Compound, Space group, System, Theory, Remark, Result
MgCNi3, Pm-3m, "neutral C vacancy, 35-atom cell", PBE, -, DOS within ~0.4 eV of EF 0.672 states/eV per atom; spin polarisation near the Fermi level -3.73 %; maximum spin magnetic moment on a single atom 0.165 μB
Ga2Al2N3P, P3m1, "neutral Ga vacancy (4-fold site), 32-atom cell", PBEsol, doubtful, DOS within ~0.4 eV of EF 0.208 states/eV per atom
rutile rhodium dioxide, -, -, PBEsol, -, DOS within ~0.4 eV of EF 0.561 states/eV per atom
Zr2CN, P4/mmm, "neutral N interstitial, 32-atom cell", PBE, -, DOS within ~0.4 eV of EF 0.248 states/eV per atom
InAl₃C₃, P-6m2, "N at the C position (N(C)) (4-fold site), doped with 8.33% nitrogen", PBE, -, DOS within ~0.4 eV of EF 0.219 states/eV per atom
TaNbMo₂P₄, Amm2, "Hf at the Mo position (Hf(Mo)) (site 1 of 2), substitution level 1/6", r2SCAN, -, DOS within ~0.4 eV of EF 0.339 states/eV per atom
TaMo, Cmmm, "neutral vacancy on the Mo sublattice (V(Mo)), 32-atom simulation cell", r2SCAN+SOC, -, DOS within ~0.4 eV of EF 0.751 states/eV per atom
PtSe, P4₂/mmc, -, r2SCAN+SOC, -, DOS within ~0.4 eV of EF 0.170 states/eV per atom
MnP-type nickel germanide, -, -, LDA, -, DOS within ~0.4 eV of EF 0.319 states/eV per atom
Pt₁₀AuAlAs₂, Pmmm, -, PBE, -, DOS within ~0.4 eV of EF 0.480 states/eV per atom
NbWSSe₃, Pmm2, "Sb at the Nb position (Sb(Nb)) (next to 4 S and 2 Se), substitution level 1/4", rVV10, -, DOS within ~0.4 eV of EF 0.426 states/eV per atom
LiIrGa₂, I4/mmm, "neutral vacancy on the Li sublattice (V(Li)), biaxially strained by +1.5% in the (001) plane, cell of 32 atoms", SCAN, -, DOS within ~0.4 eV of EF 0.378 states/eV per atom